Calculated properties

single quintuple layer of In2Se2Te in the α-In2Se3 type with Se-In-Se-In-Te atomic sheets from the bottom, polar form: 4-fold metal down, uniform switching, fixed cell, starting 4-fold down and 6-fold up, s = path length over all atoms by r²SCAN+rVV10 (remark: not checked against measurements; rough, as the gap is nearly or fully closed) => electrostatic potential step at s = 0.38 Å (vacuum above minus below) -0.98 V, electrostatic potential step at s = 0.77 Å (vacuum above minus below) -0.90 V, electrostatic potential step at s = 1.16 Å (vacuum above minus below) -0.79 V, electrostatic potential step at s = 1.54 Å (vacuum above minus below) -0.62 V, electrostatic potential step at s = 1.93 Å (vacuum above minus below) -0.39 V, electrostatic potential step at s = 2.34 Å (vacuum above minus below) -0.06 V